Computed values

With r²SCAN+rVV10 shifted to the HSE06 gap, we obtain for C24H26N2O18 [P-1] an E_onset (direct absorption, α = 1/μm) of 4.23 eV, a computed blueshift of the absorption onset from the bandgap of 0.04 eV, an E_onset (direct absorption, α = 10/μm) of 4.34 eV, a direct contribution to the absorption coefficient at 589 nm of 0.00 per μm and an ideal PCE at 0.5 μm absorber thickness (direct transitions only) of 0.0 %.